Simulation summary

Task: estimate the r2SCAN+rVV10 result for the (151) surface of Pd3Cu2Au4Sn (space group Cmmm).
Answer: electron work function 5.03 eV

Q: What does DFT (r2SCAN) give for tetragonal WIr<sub>4</sub>Tl(0 0 1) surface (space group I4/mmm)?
A: The electron work function is 3.74 eV.

Task: estimate the r2SCAN+rVV10 result for hexagonal tetraarsenic hexoxide (As<sub>4</sub>O<sub>6</sub>) (space group P6<sub>3</sub>/mmc).
Answer: calculated density 3.63 g cm⁻³, energy above the lowest-energy combination of other phases 35 meV atom⁻¹ and energy of cohesion 4.20 eV atom⁻¹
Measurements on As4O6 (amorphous) find a density of 3.74 g/cm³ (298 K). Measurements on As4O6 (phase not stated) find a cohesive energy of 4.16 eV per atom (heats of formation).

Task: estimate the DFT (r2SCAN) result for monoclinic Li<sub>2</sub>CaPN<sub>3</sub> (space group C2/c).
Answer: calculated lowest direct bandgap 3.44 eV

Q: What does DFT (PBEsol) give for orthorhombic Ti<sub>5</sub>N<sub>6</sub> (space group Cmme)?
A: The area-weighted mean surface energy from the Wulff construction is 1.12 J/m^2, the Wulff area fraction of the main facet family is 39 %, the flatness of the Wulff construction is 1.25, the elongation of the equilibrium crystal habit is 1.09, the Wulff shape sphericity Ψ is 0.80 and the formation energy at a particle size of 5 nm is -1.577 eV atom⁻¹.

Q: What does DFT (r2SCAN) give for ferroelectric barium aluminate?
A: The ΔH<sub>f</sub> is -3.33 eV atom⁻¹.
Experimentally, BaAl2O4 (hexagonal, P63) has a formation enthalpy of -2324.2 kJ/mol (298 K).

Q: What does DFT (r2SCAN) give for the (001) surface of NiAl3Si2O10 (space group Pca21) (on: anion)?
A: The ΔE_H* (anion site) is -1.45 eV.

Task: estimate the r2SCAN+U, scaled to measurement result for hexagonal magnesium sulfide (MgS) (space group P6<sub>3</sub>/mmc).
Answer: E<sub>em</sub>(Mn²⁺) from r²SCAN+U 1.82 eV

Q: What does DFT (r2SCAN) give for orthorhombic Cr<sub>2</sub>ZrN<sub>4</sub> (space group Pbcn)?
A: The calculated density is 6.07 g cm⁻³, the energy above the lowest-energy combination of other phases is 184 meV atom⁻¹ and the energy of cohesion is 5.46 eV atom⁻¹.

Q: What does a learned potential (on structures that it relaxed and DFT didn't) give for α-tin monoxide (space group P4/nmm) (ion: O, by: vacancy, directions: 1)?
A: The O vacancy migration barrier along the lowest-energy path (machine-learning potential) is 0.32 eV.

Q: What does DFT (r2SCAN) give for V3W2Re2Os2Al (space group I4/mmm)?
A: The calculated density is 15.24 g cm⁻³, the energy above the lowest-energy combination of other phases is 91 meV atom⁻¹, the energy of cohesion is 6.80 eV atom⁻¹ and the density of states at the Fermi level is 0.35 per eV per atom.

Q: What does DFT (r2SCAN) give for RbLi6(BO3)2F (space group Pnma)?
A: The modulus of rigidity is 30 GPa and the elastic modulus is 75 GPa.